When gaseous PbCl (name: lead monochloride) is calculated with ωB97M-V without VV10//ωB97X-D3(BJ), the permanent dipole moment is 3.62 D.
We ran PBE0-D3(BJ) on gaseous SnI3 and found that its dipole moment μ is 1.11 D, its energy of the highest occupied molecular orbital is -6.89 eV, its calculated ε_LUMO − ε_HOMO is 2.10 eV, its ZPE is 4.3 kJ/mol, its S⦵(298 K) is 397 J/(mol K) and its harmonic frequency of the strongest IR band is 205 1/cm.